According to r²SCAN, N on Si's site next to interstitial O in diamond cubic Si [Fd-3m] (charge -1, C1 symmetry, local vibrational mode: the 2nd highest of 4) has a harmonic vibrational frequency of 779 cm⁻¹, a harmonic mode frequency ω (64-site supercell, Brillouin zone sampled at one point) of 765 cm⁻¹ and a localised-mode wavenumber in the harmonic approximation for ¹⁵N rather than ¹⁴N on the defect's N site of 759 cm⁻¹.